| compound | space group | case | theory | remark | result |
|---|---|---|---|---|---|
| trigonal MnYCsBr$_{6}$ | P312 | Ba$_{\mathrm{Cs}}$, 1 in 6 | EV93 | - | M$_{tot}$ per cell 28.98 μ_B; highest spin magnetic moment among all atomic sites 4.359 μ_B |
| orthorhombic BaP$_{2}$O$_{4}$H$_{4}$ | Ccce | neutral Cu$_{\mathrm{i}}$, 44-atom cell | r2SCAN+D3(BJ) | - | M$_{tot}$ per cell 1 μ_B; highest spin magnetic moment among all atomic sites 0.063 μ_B |
| beta-MoMgO$_{4}$ | - | Hf$_{\mathrm{Mo}}$ (site 1 of 2), 1 in 4 | PBEsol | - | M$_{tot}$ per cell 2 μ_B; highest spin magnetic moment among all atomic sites 0.496 μ_B |
| monoclinic ordered Mg$_{0.125}$Zn$_{0.875}$O | C2 | neutral V$_{\mathrm{Zn}}$ (site 2 of 4), 32-atom cell | PBEsol | doubtful: the moment doesn't fit the electron count, so bands are partly filled on this k-mesh | M$_{tot}$ per cell 1.595 μ_B; highest spin magnetic moment among all atomic sites 0.235 μ_B |
| barium nickelate | P63mc, hexagonal | cobalt on the nickel site (Co_Ni), sublattice concentration 1/6 | N12 | - | M$_{tot}$ per cell 1 μ_B; highest spin magnetic moment among all atomic sites 0.562 μ_B |
| rhombohedral Sb$_{2}$Te$_{3}$ | - | Cr$_{\mathrm{Sb}}$, 1 in 14 | rVV10 | - | M$_{tot}$ per cell 3 μ_B; highest spin magnetic moment among all atomic sites 3.062 μ_B |
| Ca3SbBr3 | Pm-3m | neutral Ca vacancy, 28-atom cell | PBEsol+D3(BJ)-ATM | doubtful: the moment doesn't fit the electron count, so bands are partly filled on this k-mesh | M$_{tot}$ per cell 0.744 μ_B; highest spin magnetic moment among all atomic sites 0.165 μ_B |
| rhombohedral ordered In$_{0.5}$Ga$_{0.5}$S$_{0.5}$Se$_{0.5}$ | R3m | Co$_{\mathrm{In}}$ (next to 1 Ga and 3 S), 25% Co | r2SCAN+D3(BJ) | doubtful: the moment doesn't fit the electron count, so bands are partly filled on this k-mesh | M$_{tot}$ per cell 1.75 μ_B; highest spin magnetic moment among all atomic sites 1.597 μ_B |
| triclinic SiSSe | P$\bar{1}$ | Cl$_{\mathrm{S}}$, 1 in 12 | r2SCAN+rVV10 | - | M$_{tot}$ per cell 1 μ_B; highest spin magnetic moment among all atomic sites 0.276 μ_B |
| rhombohedral NbSc$_{2}$LiO$_{6}$ | R3 | neutral V$_{\mathrm{Nb}}$, 40-atom cell | mBEEF | - | M$_{tot}$ per cell 5 μ_B; highest spin magnetic moment among all atomic sites 0.711 μ_B |
| monoclinic Mg$_{2}$TeO$_{5}$ | C2/c | neutral V$_{\mathrm{Te}}$, 48-atom cell | PBEsol+SOC | - | M$_{tot}$ per cell 5.999 μ_B; highest spin magnetic moment among all atomic sites 0.977 μ_B; maximum absolute site-resolved orbital moment m$_{orb}$ 0.009 μ_B |
| hexagonal Zn$_{2}$Sr$_{2}$Sb$_{2}$O | P6$_{3}$/mmc | neutral V$_{\mathrm{Sr}}$ (3-fold site), 42-atom cell | PBEsol+D3 | doubtful | M$_{tot}$ per cell 0.415 μ_B; highest spin magnetic moment among all atomic sites 0.039 μ_B |
| monoclinic Sb$_{4}$O$_{5}$Br$_{2}$ | P2$_{1}$/c | neutral V$_{\mathrm{Sb}}$ (3-fold site), 44-atom cell | r²SCAN | - | M$_{tot}$ per cell 1 μ_B; highest spin magnetic moment among all atomic sites 0.174 μ_B |
| TlBi2Cl7 | P-1 | neutral Cl vacancy (site 5 of 7), 40-atom cell | r²SCAN | - | M$_{tot}$ per cell 1.004 μ_B; highest spin magnetic moment among all atomic sites 0.399 μ_B |
| K2NiF4-type Ca2SiO4 | I4/mmm | Au substituting for Si, 1 in 5 | r2SCAN+D3(BJ) | - | M$_{tot}$ per cell 1 μ_B; highest spin magnetic moment among all atomic sites 0.444 μ_B |
| delafossite ScCuO2 | R-3m | Bi substituting for Cu, 1 in 7 | WC | - | M$_{tot}$ per cell 1.982 μ_B |
| trigonal ordered MoS$_{0.5}$Te$_{1.5}$ | P3m1 | neutral O$_{\mathrm{i}}$, 36-atom cell | r2SCAN+rVV10 | doubtful | M$_{tot}$ per cell 0.210 μ_B; highest spin magnetic moment among all atomic sites 0.033 μ_B |
| monoclinic VFrTe$_{2}$ | C2/c | Cs$_{\mathrm{Fr}}$, 25% Cs | MS-PBEl | - | M$_{tot}$ per cell 8 μ_B; highest spin magnetic moment among all atomic sites 2.059 μ_B |
| InSbSe | - | Pb$_{\mathrm{Sb}}$ (site 2 of 2) in a sheet, 1 in 12 | LDA | - | M$_{tot}$ per cell 1 μ_B; highest spin magnetic moment among all atomic sites 0.200 μ_B |
| TaVO5 | Pnma | Cd substituting for V, 1 in 4 | r²SCAN | - | M$_{tot}$ per cell 3 μ_B; highest spin magnetic moment among all atomic sites 1.054 μ_B |
| chalcopyrite InCuTe$_{2}$ | - | Zr$_{\mathrm{In}}$, 1 in 10 | PBEsol | doubtful: the moment doesn't fit the electron count, so bands are partly filled on this k-mesh | M$_{tot}$ per cell 0.750 μ_B; highest spin magnetic moment among all atomic sites 0.368 μ_B |
| triclinic Zn$_{2}$Cd$_{4}$S$_{5}$Te | P1 | Sb$_{\mathrm{S}}$ (site 5 of 5), 1 in 10 | optB86b-vdW | doubtful | M$_{tot}$ per cell 0.332 μ_B; highest spin magnetic moment among all atomic sites 0.066 μ_B |
| monoclinic Mn$_{3}$Rb$_{2}$S$_{4}$ | C2/m | neutral Mn$_{\mathrm{i}}$, 36-atom cell | r2SCANh | not the ground state | M$_{tot}$ per cell 63 μ_B; highest spin magnetic moment among all atomic sites 4.413 μ_B |
| zinc-blende CdSe | - | In$_{\mathrm{Cd}}$, 1 in 16 | MS2 | doubtful: the moment doesn't fit the electron count, so bands are partly filled on this k-mesh | M$_{tot}$ per cell 0.750 μ_B; highest spin magnetic moment among all atomic sites 0.172 μ_B |